Calculations on GaAlAsSb (Pmm2) with HSE06@PBE yield a calculated maximum gap around the Fermi energy of 0.641 eV and a calculated E_LUMO − E_HOMO of 0.641 eV.

With r2SCAN+D3(BJ), we obtain for Cl substituting for S (site 4 of 4) in WSSe (Pm) (12.5% Cl) a unit-cell parameter a of 5.596 Å, a b-axis length of 3.245 Å, a cell parameter along the c axis of 12.79 Å, an average distance from the impurity site to the 3 nearest atoms of 2.533 Å and a change in average atomic volume of 0.461 %.

With PET-OMat-S (machine-learned potential), we obtain for the (001) surface of rock-salt SnSe (Fm-3m) (12.0 Å film) a specific surface energy of 0.1 J/m².

Calculations on Al4ZnPd(100) (I422, No. 97) (9.3 Å thin film) with DFT-r2SCAN yield a vacuum work function of 4.1 eV.

Calculations on a neutral Se vacancy (site 2 of 3) in Sn2SSe3 (P-1) (24-atom cell) with HSE06@PBE yield a calculated maximum gap around the Fermi energy of 0.990 eV and a calculated E_LUMO − E_HOMO of 0.990 eV.

With DFT-PBEsol, we obtain for AlW2 (Fmmm) a unit-cell parameter a of 3.152 Å, a b-axis length of 4.476 Å, a cell parameter along the c axis of 13.05 Å, a calculated density of 14.24 g cm⁻³, an average nearest-neighbor distance of 2.679 Å and a closest atom–atom distance of 2.679 Å.

With DFT-PBE, we obtain for the neutral V(C) defect in Si4CGe3 (Amm2, No. 38) (32 atoms per supercell) an average outward displacement of the defect's nearest neighbors of -0.025 Å and a maximum atomic displacement in the host lattice of 0.293 Å.

Calculations on Cu2Co(11-20) (P-3m1, No. 164) (3.7 Å thin film) with DFT-PBEsol yield a magnetization M of 0.6 μB/atom.

Calculations on GaCaGeH(11-20) (P3m1, No. 156) (4.2 Å thin film) with DFT-r2SCAN yield a film thickness (nucleus to nucleus) of 4.203 Å and a closest atom–atom distance of 1.651 Å.

With DFT-PBE, we obtain for yttrium trifluoride (Pm-3m, No. 221) (remark: doubtful) a direction-averaged hole mass m_h (harmonic mean) of 4.321 m0.

With r2SCAN+D3(BJ), we obtain for MgAl2H8 (P-3m1) an enthalpy of formation of -0.1 eV per atom. Experiment gives it a formation enthalpy of -96.6 kJ/mol (single crystal).

Calculations on L10 NiPd with EAM (force field) yield an average volume per atom of 13 Å^3/atom.